## 1L WS2 covered by amorphous HfO2, S atom (bonded to 3 W at 2.37 to 2.38 Å; 3.2 Å from the defect's centre; 1.4 Å into the monolayer WS2 from the other interface) at an S vacancy (charge -1; spin moment 1 μB; 1.5 Å into the monolayer WS2 from the interface) in a stack
HSE06 on HSE06+D3(BJ) geometries results
remark: one small model of the interface
sulfur partial atomic charge (IAO scheme, ground state): -0.20 e